Computed values

formula; symmetry; method; computed band gap Eg [eV]
SrMnTeO₆; P312, no. 149; HSE06 hybrid DFT; 4.31